Simulation summary

Crystal	Symmetry	Case	Method	Remark	Result	observed
HfMo2SnS8	P2/m	at 4 GPa	r²SCAN	-	density of states within about 0.4 eV of the Fermi level 0.282 states/eV per atom	-
NiCo5Ge3	P63/mcm	-	PBEsol+SOC	-	density of states within about 0.4 eV of the Fermi level 1.092 states/eV per atom; largest spin moment on one atom 0.522 μB; largest orbital moment on one atom, in size 0.047 μB	-
PbHg3Te4	Amm2	Imm2 order	HSE	doubtful: a label or description may not fit the structure that was computed	density of states within about 0.4 eV of the Fermi level 0.167 states/eV per atom	-
Sc3Ag3VTe8	R-3m	-	N12	-	density of states within about 0.4 eV of the Fermi level 0.404 states/eV per atom; spin polarisation near the Fermi level 49.73 %; largest spin moment on one atom 1.558 μB	-
C10H6As4O4	Fmmm	-	r2SCAN+D3(BJ)	-	density of states within about 0.4 eV of the Fermi level 0.053 states/eV per atom	-
Ti4Ru3	R-3	at the lattice parameters of Ti4Co3	r²SCAN	-	density of states within about 0.4 eV of the Fermi level 0.639 states/eV per atom	-
ZnCuAl4O8	F-43m	external pressure of 8 GPa	SCAN	-	density of states within about 0.4 eV of the Fermi level 0.220 states/eV per atom; spin polarisation near the Fermi level -98.45 %; largest spin moment on one atom 0.656 μB	-
InGa6Sb5As2	R3m	under biaxial strain of +3% in the (0001) plane	GGA-PBEsol	-	density of states within about 0.4 eV of the Fermi level 0.078 states/eV per atom; energy relative to the unstrained cell 16.89 meV/atom; mean in-plane stress, positive in tension 3.165 GPa	-
Sn3Si3C4Ge2	Cm	under biaxial strain of +1.6% in the (001) plane	LAK	-	density of states within about 0.4 eV of the Fermi level 0.085 states/eV per atom	-
Hf2NiCu3AlGa	P3m1	external pressure of 7.5 GPa	GGA-PBEsol	-	density of states within about 0.4 eV of the Fermi level 0.416 states/eV per atom	-
HfPd9Ga2	P4/mmm	-	SCAN	-	density of states within about 0.4 eV of the Fermi level 0.582 states/eV per atom	-
Y8C2BiPb3	Amm2	+1.6% biaxial (001) strain at constant perpendicular cell length	HSE	-	density of states within about 0.4 eV of the Fermi level 0.383 states/eV per atom	-
Cu3Au-type PuPd3	-	-	GGA-PBEsol	not the ground state; doubtful	density of states within about 0.4 eV of the Fermi level 2.151 states/eV per atom; largest spin moment on one atom 4.525 μB	ordered moment 0.8 μB (for Pu)
InRuO3	Pnma	on the lattice of YRuO3	r²SCAN	-	density of states within about 0.4 eV of the Fermi level 0.280 states/eV per atom; spin polarisation near the Fermi level -76.73 %; largest spin moment on one atom 0.810 μB	-
TaNbIr10	C2/m	-	LDA	-	density of states within about 0.4 eV of the Fermi level 0.692 states/eV per atom	-
W3PtS6Se2	P3m1	at the lattice parameters of Zr3PtS6Se2	HSE	-	density of states within about 0.4 eV of the Fermi level 0.324 states/eV per atom	-
MoReSe4	P21/m	-	SCAN	-	density of states within about 0.4 eV of the Fermi level 0.296 states/eV per atom	-
TaHf7N4	P3m1	at the lattice parameters of TaNb7N4	r2SCAN+SOC	-	density of states within about 0.4 eV of the Fermi level 0.526 states/eV per atom	-
AuCuIn	P-6m2	-	r²SCAN	-	density of states within about 0.4 eV of the Fermi level 0.247 states/eV per atom	-
MgLaIrGe2	F222	atomic ordering with I-4m2 symmetry	r²SCAN	-	density of states within about 0.4 eV of the Fermi level 0.465 states/eV per atom	-
CaMg5ZnCu	C2/c	-	HSE	-	density of states within about 0.4 eV of the Fermi level 0.392 states/eV per atom	-
Ca3Mn2N4	C2/m	non-spin-polarized	vdW-DF-cx	-	density of states within about 0.4 eV of the Fermi level 0.527 states/eV per atom	-
Ti3Zr2SSe9	P3m1	-	r2SCAN+D3(BJ)	-	density of states within about 0.4 eV of the Fermi level 0.253 states/eV per atom	-
C20H16Br4InS8Se8	P-1	external pressure of 1 GPa	rVV10	-	density of states within about 0.4 eV of the Fermi level 0.066 states/eV per atom	-
ZrIrSi	Pnma	-	r²SCAN	-	density of states within about 0.4 eV of the Fermi level 0.501 states/eV per atom; shear modulus (Hill average) 120.0 GPa; Young's modulus (Hill average) 303.6 GPa; Poisson's ratio (Hill average) 0.265; longitudinal speed of sound in a polycrystal 5.906 km/s; transverse speed of sound in a polycrystal 3.341 km/s	-
Ta3Ti3WIr5	Cmm2	-	r²SCAN	-	density of states within about 0.4 eV of the Fermi level 0.606 states/eV per atom	-
high-pressure cubic PdF2	-	-	LAK	-	density of states within about 0.4 eV of the Fermi level 0.748 states/eV per atom	-
Ag9Cu3Sn4	Pm	-4.5% biaxial strain in the (010) plane, other dimensions held	LDA	-	density of states within about 0.4 eV of the Fermi level 0.234 states/eV per atom	-
Mn3Al2B2	Cmmm	spins alternating (001) planes	HISS	-	density of states within about 0.4 eV of the Fermi level 0.190 states/eV per atom; largest spin moment on one atom 3.324 μB	-
PdNi8CuSn2	P3m1	-	HSE	-	density of states within about 0.4 eV of the Fermi level 0.592 states/eV per atom	-
Ba3SrAu2O	C2/m	-	vdW-DF3-opt2	-	density of states within about 0.4 eV of the Fermi level 0.727 states/eV per atom	-
L12 FePd3	Pm-3m	spins alternating (111) planes	r²SCAN	-	density of states within about 0.4 eV of the Fermi level 0.899 states/eV per atom; largest spin moment on one atom 3.575 μB; energy relative to the ferromagnetic start 176.9 meV per Fe atom	FePd3 (Pm-3m): ordered moment 2.86 μB (for Fe, ordered alloy, neutron diffraction)